## Ni12GeB5 (Immm)
r2SCAN results
R at λ = 450 nm: 54 %
R at λ = 550 nm: 59 %
R at λ = 633 nm: 61 %
R at λ = 650 nm: 61 %

## Fr2MnFe(CN)6 (Fm-3m)
HSE06 results
calculated lowest direct bandgap: 5.25 eV
calculated band gap with SOC: 4.90 eV

## YRuP (Pnma)
r2SCAN results
principal component of the electric field gradient at the yttrium site: -3.44 ×10²¹ V/m²
η_Q(Y): 0.66
principal component of the electric field gradient at the ruthenium site: 6.97 ×10²¹ V/m²
η_Q(Ru): 0.15
modulus of the ruthenium nuclear quadrupole coupling e²Qq/h: 77.6 MHz
position of the highest-frequency peak in the ruthenium NQR spectrum: 23.2 MHz

## Ta2VFe3 (P63/mmc)
r2SCAN results
absolute local spin moment on Fe including SOC: 2.33 μB